Simulation summary

* NaBaTaReO6 (#216): HSE06 volume 12.7 Å3/atom
* Rh3SbTe5 (#62): r2SCAN+rVV10 D_calc 8.41 g/cm3, energy above the lowest-energy combination of other phases 8 meV per atom, atomisation energy per atom 4.14 eV atom⁻¹, D(E_F) 0.15 per eV per atom
* Pd4Al3Ge (R3): r2SCAN D_calc 8.25 g/cm3, energy above the lowest-energy combination of other phases 24 meV per atom, atomisation energy per atom 4.66 eV atom⁻¹, D(E_F) 0.20 per eV per atom
* FeScSe3 (P3m1): r2SCAN+rVV10 magnetic moment 0.00 Bohr magnetons per atom
* Y3MoN5 (I4/mcm): r2SCAN volume 13.5 Å3/atom
* bismuth nickel oxide Bi2Ni2O5 (#2): r2SCAN+U+rVV10 formation enthalpy -1.20 eV atom⁻¹
* CuCo3O4 (P42/mmc): r2SCAN+U magnetic moment 0.00 Bohr magnetons per atom
* Ga2O(CN2)2 (P-3c1): r2SCAN+rVV10 volume 10.6 Å3/atom
* cobalt telluride CoTe (#129): r2SCAN r²SCAN-calculated μ_0M_s 0.00 T
* Cu2MgSiTe4 (#82): r2SCAN+rVV10 formation enthalpy -0.30 eV atom⁻¹
* lanthanum nickel zirconium nitride La4NiZr2N7 (#71), double counting: fixed, bands: r2scan, kelvin: 600: r2SCAN+DMFT at 600 K with a fixed double counting DMFT magnetic-ion character of the band-edge states (lesser of the two edge values, 0 if there is no gap or a broad band defines it) 0.00 %
* thallium indium tantalum sulfide Tl2InTaS5 (#12): r2SCAN calculated E_gap 0.63 eV
* titanium ruthenium oxide TiRu2O7 (#131): r2SCAN+rVV10 calculated smallest direct gap 0.30 eV
* zirconium cadmium boride Zr3Cd2B4 (#160), (0001) face: r2SCAN surface formation energy 0.94 J/m^2
* Hf-Ti-Cr-Mn compound HfTiCrMn3 (#160): r2SCAN modulus of rigidity 89 GPa, Young's modulus 197 GPa
* Y11Sb5O28 (#6): HSE06 calculated E_g^SOC 3.46 eV